DFT results

O on N's site with added H near the interface of Al2O3 on GaN(0001), 6.2 Å deep in GaN, interface 2, N-face (000$\bar{1}$) GaN/Al$_2$O$_3$
functional: r²SCAN
remark: one site in one model; the passivant doesn't stay bonded at the defect; the same calculation in HSE06 missed its lab check
transition level above valence band of GaN (+2/0): 1.65 eV